First-principles data

ordered PbS0.2Se0.4Te0.4 (Immm), (100) face, d_slab = 8.8 Å by DFT-HSE06 -> surface energy γ 0.2 J/m2
Co2NiCu3Al6 (Cm), Cu-site Zn (ZnCu) (site 2 of 3), 1 in every 9 substituted by DFT-PBEsol (remark: doubtful) -> net spin magnetic moment per cell 0.653 μB
Rh3Co4 (R3m) by DFT-r2SCAN (remark: doubtful) -> formation energy 0.0 eV per atom
ScTlTe2 (R-3m) by DFT-HSE06 -> calculated largest energy gap near the Fermi level 0.661 eV, calculated gap between the highest occupied and lowest unoccupied levels 0.661 eV
VMo6 (R-3m), neutral vanadium-on-Mo antisite defect (next to 8 Mo), 28-atom cell, Mo-rich growth conditions by MACE-MPA-0 (machine-learned potential) -> energy of formation 0.1 eV
KMoPO5Cl (P4/nmm), (100) face, d_slab = 9.7 Å by DFT (LDA) -> largest single-site spin moment (m_max) 0.761 μB
SnC (R-3m) by DFT-PBEsol -> formation energy 0.8 eV per atom
Y6RuGa2 (P-62m), (10-10) face, d_slab = 13.4 Å by DFT-HSE06 (remark: doubtful: it includes the strain energy of another functional's geometry) -> surface energy γ 1.1 J/m2
LiSc2NbO6 (R3), neutral Sc monovacancy (VSc) (site 2 of 2), supercell size: 40 atoms by DFT-PBEsol -> net spin magnetic moment per cell 1 μB, largest single-site spin moment (m_max) 0.547 μB
ordered Ga0.5Al0.5P0.25As0.75 (Pmm2) by r2SCAN+D3(BJ) -> volume 22 Å^3/atom
Hf6GaBi2 (P-62m), neutral Hf-on-Bi antisite defect (HfBi), supercell size: 27 atoms by OFR2 -> D(E) averaged from about 0.4 eV below to about 0.4 eV above EF 0.604 states/eV per atom
Au5Ag4Ge (P4/mmm), (101) face, d_slab = 8.6 Å by MS-B86bl -> D(E) averaged from about 0.2 eV below to about 0.2 eV above EF 0.329 states/eV per atom
Hf3Ti2C2N3 (Imm2), (010) surface, 6.7 Å film by DFT-PBEsol -> D(E) averaged from about 0.2 eV below to about 0.2 eV above EF 0.291 states/eV per atom
Co2Pt2Ni5 (C2/m) by r2SCAN+rVV10 -> D(E) averaged from about 0.2 eV below to about 0.2 eV above EF 0.946 states/eV per atom, spin polarization ratio near the Fermi energy -72.93 %, largest single-site spin moment (m_max) 2.095 μB
Sr3InO (Pm-3m), neutral O monovacancy (VO), 40-atom supercell, elemental reference states by DFT-HSE06 (remark: doubtful: it includes the strain energy of another functional's geometry) -> energy of formation 5.9 eV
Co6Al5Ge (Cmmm), (010) face, d_slab = 6.0 Å by DFT-PBEsol -> mean nearest-neighbor separation 2.396 Å, geometric slab thickness excluding atomic radii 4.393 Å, shortest interatomic distance d_min 2.338 Å